Calculated properties

Task: estimate the r2SCAN+rVV10 result for the (0 0 1) C2H8Cl2CuN4 surface in C2/c, No. 15 (top layer H (out of H3N), then half a plane of H, half a plane of C2H4, half a plane of H, CN, Cl, H2N (out of H3N) and HN).
Answer: filled surface states above valence top 0.17 eV and tensile surface stress averaged over directions 0.0 N/m

Q: What does r2SCAN meta-GGA give for the (110) surface of Na2Si2O5 in P21/c (ending in O over Na2O3)?
A: The filled surface states above valence top is 1.39 eV and the tensile surface stress averaged over directions is -0.2 N/m.

Task: estimate the r2SCAN meta-GGA result for the (10-1) surface of CuTi(PO4)2 in P21/m (ending in 2 O over O).
Answer: filled surface states above valence top 0.18 eV and tensile surface stress averaged over directions 0.1 N/m

Q: What does r2SCAN+U give for the (01-12) corundum-type Cr2O3 surface (top layer O, then Cr)?
A: The filled surface states above valence top is 0.40 eV, the empty surface states below conduction bottom is 0.61 eV and the tensile surface stress averaged over directions is 0.3 N/m.

Q: What does r2SCAN meta-GGA give for the (0 0 1) Ta3GdO9 surface in P2_1/m, No. 11 (top layer 2 O, then Gd)?
A: The filled surface states above valence top is 0.50 eV and the tensile surface stress averaged over directions is -1.9 N/m.

Q: What does r2SCAN meta-GGA give for the (1 0 0) Li3PS4 surface in Pmn2_1, No. 31 (top layer Li, then S)?
A: The filled surface states above valence top is 0.46 eV and the tensile surface stress averaged over directions is 0.7 N/m.

Q: What does r2SCAN+U+rVV10 give for the (10-17) surface of molysite (FeCl3) in R-3 (ending in Cl over Fe)?
A: The filled surface states above valence top is 0.19 eV and the tensile surface stress averaged over directions is 0.0 N/m.

Q: What does r2SCAN+rVV10 give for the (1 0 1) MnBaSbF surface in P4/nmm, No. 129 (top layer Sb, then MnF)?
A: The filled surface states above valence top is 0.30 eV and the tensile surface stress averaged over directions is 0.3 N/m.

Q: What does r2SCAN meta-GGA give for the (11-20) Sn6SiO8 surface in P6_3mc, No. 186 (top layer 2 Sn, then O)?
A: The filled surface states above valence top is 0.29 eV and the tensile surface stress averaged over directions is -0.8 N/m.

Task: estimate the r2SCAN+rVV10 result for the (1 0 0) SnSr2SbAs surface in P2_1/m, No. 11 (top layer SnSb, then Sr).
Answer: filled surface states above valence top 0.11 eV and tensile surface stress averaged over directions 0.3 N/m

Q: What does r2SCAN+U give for the (2 0 -1) facet of mawbyite (PbFe2As2O10H2) (top layer O, then O, As, H and O)?
A: The filled surface states above valence top is 0.12 eV and the tensile surface stress averaged over directions is 0.3 N/m.

Task: estimate the r2SCAN+rVV10 result for the (4 0 -1) SrAs2O4 surface in C2, No. 5 (top layer As, then O, O, O, As, Sr, O and As).
Answer: filled surface states above valence top 0.15 eV and tensile surface stress averaged over directions 0.2 N/m

Task: estimate the r2SCAN+U result for the (0 1 -1) MoZr2O6 surface in P-1, No. 2 (top layer O, then O and Zr2MoO2).
Answer: filled surface states above valence top 0.76 eV and tensile surface stress averaged over directions 3.2 N/m

Q: What does r2SCAN meta-GGA give for the (100) surface of BaUTiO6 in P21/c (ending in Ba over O)?
A: The filled surface states above valence top is 0.30 eV and the tensile surface stress averaged over directions is 1.0 N/m.

Task: estimate the r2SCAN+U result for the (2 1 0) cubic perovskite NiRbF3 surface (top layer half a plane of RbF, then NiF2).
Answer: filled surface states above valence top 0.50 eV, empty surface states below conduction bottom 1.24 eV and tensile surface stress averaged over directions 0.0 N/m

Task: estimate the r2SCAN meta-GGA result for the (1 0 0) monoclinic NbAlO4 surface (top layer O, then Nb).
Answer: filled surface states above valence top 0.78 eV and tensile surface stress averaged over directions -0.1 N/m

Task: estimate the r2SCAN+U result for the (10-10) CrPrTeO6 surface in P-31c, No. 163 (top layer Cr (out of CrTe), then half a plane of O, half a plane of O, Te (out of CrTe) and Pr2O4) (remark: 4f levels left out).
Answer: filled surface states above valence top 0.14 eV, empty surface states below conduction bottom 0.90 eV and tensile surface stress averaged over directions -0.2 N/m

Q: What does r2SCAN meta-GGA give for the (11-1) surface of K2(H6TeO6)(SeO4) in C2/c (ending in KO (out of KO2) over O (out of OSe), Se (out of OSe), O, H, O (out of KO2) and 2 H)?
A: The filled surface states above valence top is 0.80 eV and the tensile surface stress averaged over directions is 0.3 N/m.

Task: estimate the r2SCAN+U result for the (0 0 1) wolframite-type NbFeO4 surface (top layer 2 O, then FeNb).
Answer: filled surface states above valence top 0.24 eV and tensile surface stress averaged over directions 1.1 N/m

Task: estimate the r2SCAN+U result for the (1 1 0) VMg2O4 surface in I4_1/amd, No. 141 (top layer half a plane of Mg2O4, then V).
Answer: filled surface states above valence top 0.12 eV and tensile surface stress averaged over directions -0.1 N/m

Q: What does r2SCAN meta-GGA give for the (01-12) surface of Sr2Zr7O16 in R-3 (ending in half a plane of ZrO2 over O)?
A: The filled surface states above valence top is 0.29 eV, the empty surface states below conduction bottom is 0.17 eV and the tensile surface stress averaged over directions is 0.6 N/m.

Q: What does r2SCAN meta-GGA give for the (01-12) surface of rhombohedral YOF in R-3m (ending in OF over Y)?
A: The filled surface states above valence top is 0.26 eV and the tensile surface stress averaged over directions is 2.5 N/m.

Task: estimate the r2SCAN meta-GGA result for the (01-12) W2ZnLa2Ba2O12 surface in R-3, No. 148 (top layer O, then La).
Answer: filled surface states above valence top 0.36 eV and tensile surface stress averaged over directions 0.2 N/m

Task: estimate the r2SCAN meta-GGA result for the (1 1 0) InBiO3 surface in C2/c, No. 15 (top layer half a plane of In, then O).
Answer: filled surface states above valence top 0.23 eV, empty surface states below conduction bottom 0.96 eV and tensile surface stress averaged over directions -0.2 N/m

Q: What does r2SCAN+rVV10 give for the (100) surface of CuInSiTe4 in I-4 (ending in half a plane of Te over half a plane of Te and CuInSi)?
A: The filled surface states above valence top is 0.21 eV and the tensile surface stress averaged over directions is -0.1 N/m.

Task: estimate the r2SCAN meta-GGA result for the (11-20) SnMgF6 surface in R-3, No. 148 (top layer half a plane of F, then half a plane of F and F).
Answer: filled surface states above valence top 1.91 eV and tensile surface stress averaged over directions 0.1 N/m

Task: estimate the r2SCAN meta-GGA result for the (1 1 0) MgBF5 surface in C2/c, No. 15 (top layer half a plane of F, then B, half a plane of F and 2 F).
Answer: filled surface states above valence top 0.10 eV and tensile surface stress averaged over directions 0.4 N/m

Q: What does r2SCAN meta-GGA give for the (1 0 2) Al2MgSiN4 surface in I-42m, No. 121 (top layer 2 N, then MgAl2Si)?
A: The filled surface states above valence top is 0.84 eV, the empty surface states below conduction bottom is 0.23 eV and the tensile surface stress averaged over directions is -0.8 N/m.

Q: What does r2SCAN+rVV10 give for the (0 1 0) Sr2GeSe2S2 surface in Ama2, No. 40 (top layer half a plane of Sr, then S)?
A: The filled surface states above valence top is 0.12 eV and the tensile surface stress averaged over directions is 0.1 N/m.

Task: estimate the r2SCAN meta-GGA result for the (2 0 1) Th2O9P2 surface in Cmce, No. 64 (top layer O (out of ThO), then half a plane of O, OP, Th (out of ThO) and O).
Answer: filled surface states above valence top 1.22 eV, empty surface states below conduction bottom 0.36 eV and tensile surface stress averaged over directions 0.7 N/m

Q: What does r2SCAN meta-GGA give for the (1 0 0) trirutile Al2TeO6 surface (top layer 3 O, then Al2Te)?
A: The filled surface states above valence top is 0.70 eV, the empty surface states below conduction bottom is 0.48 eV and the tensile surface stress averaged over directions is 1.5 N/m.

Task: estimate the r2SCAN meta-GGA result for the (0 0 1) MgNa3HP2O8 surface in P-1, No. 2 (top layer half a plane of NaH, then O).
Answer: filled surface states above valence top 0.26 eV, empty surface states below conduction bottom 0.69 eV and tensile surface stress averaged over directions 0.8 N/m